Computed values

Formula & Case & Theory & Remark & Effective thin-film piezoelectric coefficient d$_{33}$,f (substrate-clamped, along the surface normal) [pm/V] \\
\hline
polar Pca2₁ phase of HfO$_{2}$ with 6.25 cat.% Gd and compensating vacancies on 1.56% of O sites & (111) film at -2% biaxial strain, one quasi-random Hf30Gd2O63 cell, single domain, axis 1 the long one and 3 along the polarization as counted from fluorite & DFT (r2SCAN) & not checked against measurements & -3.59 \\
polar orthorhombic (Pca21) Hf$_{0.5}$Zr$_{0.5}$O$_{2}$ & (111) film at -2% biaxial strain, one quasi-random Hf16Zr16O64 cell, single domain, axis 1 the long one and 3 along the polarization as counted from fluorite & DFT (LDA) & not checked against measurements & -2.74 \\
AlN (wurtzite), Ca content 16.7% and Ti content 16.7% of cation sites & (0001) film at -1% biaxial strain, one quasi-random Al32Ca8Ti8N48 cell, single domain & DFT (LDA) & the same calculation in r2SCAN+rVV10 missed its lab check & 6.10 \\
GaN (wurtzite), Zn content 16.7% and Si content 16.7% of cation sites & (0001) film at 0% biaxial strain, one quasi-random Ga32Zn8Si8N48 cell, single domain & DFT (PBEsol) & the same calculation in r2SCAN+rVV10 missed its lab check & 1.93 \\
wz-GaN with a cation-site La concentration of 33.3% & (0001) film at -1% biaxial strain, one quasi-random Ga32La16N48 cell, single domain & DFT (r2SCAN) & the same calculation in r2SCAN+rVV10 missed its lab check & 2.88 \\
wurtzite Al0.75Sc0.25N with Hf on 6.25% of the cation sites and compensating vacancies on 2.08% of the cation sites & (0001) film at -2% biaxial strain, one quasi-random Al32Sc12Hf3N48 cell, single domain & r²SCAN+rVV10 & this method missed its lab check & 9.12 \\
wz-Al$_{0.75}$Sc$_{0.25}$N with a cation-site B concentration of 8.33% & (0001) film at -3% biaxial strain, one quasi-random Al32Sc12B4N48 cell, single domain & r²SCAN+rVV10 & this method missed its lab check & 4.66 \\
polar orthorhombic (Pca21) HfO$_{2}$ with Si on 6.25% of the cation sites & (001) film at -3% biaxial strain, one quasi-random Hf30Si2O64 cell, single domain, axis 1 the long one and 3 along the polarization as counted from fluorite & DFT (PBEsol) & not checked against measurements; functionals disagree widely & 0.27 \\